1. Nb₂CuP [P2₁/m]: DFT (r2SCAN) niobium 4d occupation number per atom 4.4, occupied Nb 4d band centre relative to EF -2.70 eV, copper 3d occupation number per atom 9.5, occupied Cu 3d band centre relative to EF -4.23 eV, phosphorus 3p occupation number per atom 3.7, occupied P 3p band centre relative to EF -5.27 eV
2. MgAgGa4 [P2/m]: DFT (r2SCAN) silver 4d occupation number per atom 9.7, occupied Ag 4d band centre relative to EF -5.39 eV, gallium 4s occupation number per atom 1.3, occupied Ga 4s band centre relative to EF -5.66 eV, gallium 4p occupation number per atom 2.2, occupied Ga 4p band centre relative to EF -3.90 eV
3. Ti2Ga3 [P4/m]: DFT (r2SCAN) titanium 3d occupation number per atom 3.0, occupied Ti 3d band centre relative to EF -1.57 eV, gallium 4s occupation number per atom 1.1, occupied Ga 4s band centre relative to EF -6.77 eV, gallium 4p occupation number per atom 2.3, occupied Ga 4p band centre relative to EF -3.57 eV
4. Cs₂SrHgF₆ [Fm3̄m]: DFT (r2SCAN) cesium 5p occupation number per atom 6.0, mean energy of the filled cesium 5p states measured from the valence band edge -5.80 eV, mercury 5d occupation number per atom 9.9, mean energy of the filled mercury 5d states measured from the valence band edge -3.51 eV, fluorine 2p occupation number per atom 5.8, mean energy of the filled fluorine 2p states measured from the valence band edge -1.84 eV
5. alpha-Tl₂TeO₃ [Pban]: r²SCAN+rVV10 thallium 6s occupation number per atom 1.7, mean energy of the filled thallium 6s states measured from the valence band edge -3.50 eV, thallium 6p occupation number per atom 0.8, mean energy of the filled thallium 6p states measured from the valence band edge -3.28 eV, tellurium 5s occupation number per atom 1.3, mean energy of the filled tellurium 5s states measured from the valence band edge -8.73 eV
6. EuAsO₂I [P2₁/m]: DFT (r2SCAN) europium 5d occupation number per atom 0.9, mean energy of the filled europium 5d states measured from the valence band edge -5.08 eV, europium 4f occupation number per atom 6.9, mean energy of the filled europium 4f states measured from the valence band edge -0.14 eV, arsenic 4s occupation number per atom 1.4, mean energy of the filled arsenic 4s states measured from the valence band edge -10.32 eV
7. Sc₄SnBiN [Cmcm]: DFT (r2SCAN) scandium 3d occupation number per atom 1.8, occupied Sc 3d band centre relative to EF -2.41 eV, tin 5s occupation number per atom 1.4, occupied Sn 5s band centre relative to EF -7.96 eV, tin 5p occupation number per atom 3.4, occupied Sn 5p band centre relative to EF -2.38 eV
8. MnHfN₂ [I4₁/amd]: DFT (r2SCAN) manganese 3d occupation number per atom 5.3, occupied Mn 3d band centre relative to EF -3.45 eV, hafnium 5d occupation number per atom 2.1, occupied Hf 5d band centre relative to EF -5.16 eV, nitrogen 2p occupation number per atom 4.3, occupied N 2p band centre relative to EF -4.71 eV
9. Sr3Cu4Ga2 [C2/m]: DFT (r2SCAN) copper 3d occupation number per atom 9.8, occupied Cu 3d band centre relative to EF -3.08 eV, gallium 4s occupation number per atom 1.5, occupied Ga 4s band centre relative to EF -6.33 eV, gallium 4p occupation number per atom 3.3, occupied Ga 4p band centre relative to EF -2.14 eV
10. C22H12N6NiS4 [P-1]: r²SCAN+rVV10 hydrogen 1s occupation number per atom 0.6, mean energy of the filled hydrogen 1s states measured from the valence band edge -7.05 eV, sulfur 3p occupation number per atom 4.2, mean energy of the filled sulfur 3p states measured from the valence band edge -3.44 eV
11. ReSbOF₉ [P2₁/c]: r²SCAN+rVV10 rhenium 5d occupation number per atom 3.9, mean energy of the filled rhenium 5d states measured from the valence band edge -6.14 eV, antimony 5s occupation number per atom 0.6, mean energy of the filled antimony 5s states measured from the valence band edge -10.08 eV, antimony 5p occupation number per atom 0.8, mean energy of the filled antimony 5p states measured from the valence band edge -6.68 eV
12. TiBe [Pm-3m]: DFT (r2SCAN) titanium 3d occupation number per atom 2.8, occupied Ti 3d band centre relative to EF -1.59 eV